Calculated properties

Mn substituting for V in Fe2VN3 [P3m1] (1 in 4) was studied in DFT (LDA), where its DOS within ~0.4 eV of EF equals 0.740 states/eV per atom, its spin polarisation near the Fermi level equals -4.38 % and its largest on-site spin moment equals 1.048 Bohr magnetons.

A neutral Si vacancy in trigonal BaSi2 [P-3m1] (54-atom cell) was studied in r²SCAN+D4, where its DOS within ~0.4 eV of EF equals 0.320 states/eV per atom.